We ran r²SCAN on HSE06 geometries on a carbon substitutional on boron in h-boron nitride (#194) (at the measured lattice, charge 0, spin 1/2, about C3v symmetry, nucleus: B with 3 N at 1.44 Å, 4.34 Å from the atom with the most spin, mean of 3 alike) and found that its e²qQ/h for ¹¹B is 3.70 MHz and its Voronoi spin population of the atom is 0.007 electrons.